First-principles data

Compound & Symmetry & Case & Theory & Remark & Result \\
\hline
Bi$_6$Se$_2$S$_4$Te$_3$ & Cm, no. 8 & - & GAM & doubtful: it includes the strain energy of another functional's geometry & formation energy -0.13 eV per atom \\
TaW2CN2 & P3m1 & neutral N vacancy (next to 3 Ta and 3 W), 24-atom cell & LAK & - & density of states within about 0.4 eV of the Fermi level 0.271 states/eV per atom \\
monoclinic As$_{2}$LuNa$_{3}$ & C2/m & - & PBEsol & - & shear modulus (Hill average) 27.41 GPa; Young's modulus (Hill average) 67.43 GPa; Poisson's ratio (Hill average) 0.230; longitudinal speed of sound in a polycrystal 3.925 km/s; transverse speed of sound in a polycrystal 2.324 km/s; elastic Debye temperature 275.7 K \\
ScGaAl & P$\bar{6}$m2, no. 187 & $\mathrm{Ge_{Ga}}$ center, 1 out of 12 & PET-OMAD-S (machine-learned potential) & - & substitution energy 0.09 eV \\
Ta$_2$Rh$_3$ & Fdd2, no. 43 & $\mathrm{O_{i}}$[0] center, rhodium-rich, 30 atoms/cell & MACE-MPA-0 (machine-learned potential) & - & formation energy -1.36 eV \\
ZrNi$_3$Zn$_2$ & P$\bar{3}$m1, no. 164 & (10$\bar{1}$0) face, film 10.8 angstroms in thickness & r2SCAN+rVV10 & - & work function 4.17 eV \\
Hg5SSeTe3 & Cm & Bi substituting for Te (site 3 of 3), 1 in 9 & r2SCAN & doubtful: the moment doesn't fit the electron count, so bands are partly filled on this k-mesh & net spin moment of the cell 0.574 μB; largest spin moment on one atom 0.092 μB \\
Nb$_2$RuTe$_4$ & C2/m, no. 12 & - & r2SCAN & - & density of states within about 0.2 eV of the Fermi level 0.413 states/eV per atom \\
BaSiTe$_3$ & P$\bar{1}$, no. 2 & (001) face, film 7.9 angstroms in thickness & HSE12 & - & ionization energy 5.73 eV \\
CdHg$_2$S$_3$ & Cmc2$_1$, no. 36 & (100) face, film 6.2 angstroms in thickness & r2SCAN & - & surface energy 0.23 J/m² \\
HfNbMn$_2$ & Fm$\bar{3}$m, no. 225 & (110) face, film 4.3 angstroms in thickness & PBEsol+SOC & - & magnetic moment 0.73 μB per atom \\
BaZn3Ga & I4mm & (100) surface, 6.7 Å film & HSE12s & doubtful: it includes the strain energy of another functional's geometry & surface energy 0.73 J/m² \\
Cu2ZnSnS3Se & P1 & O substituting for S (site 2 of 3), 1 in 12 & r2SCAN & - & lattice constant a 5.441 Å; lattice constant b 5.447 Å; lattice constant c 6.640 Å; mean distance from the doped site to its 4 nearest neighbours 2.126 Å; change in volume per atom -2.456 % \\
TiIn$_7$As$_5$Sb$_3$ & Cm, no. 8 & dopants far apart & r2SCAN+D3(BJ) & - & net spin moment of the cell 1.997 μB; largest spin moment on one atom 0.872 μB \\
Ag$_2$In$_2$GeSe$_6$ & Cc, no. 9 & $\mathrm{V_{Ge}}$[0] center, 44-atom supercell, elemental reference states & PET-MAD-S 1.6 (machine-learned potential) & - & formation energy 2.49 eV \\
Sr2Ni4GeSi & P-3m1 & neutral Si-on-Ni antisite (next to 3 Ge and 3 Ni), 32-atom cell, from the pure elements & HSE06 & doubtful: it includes the strain energy of another functional's geometry & formation energy 0.04 eV \\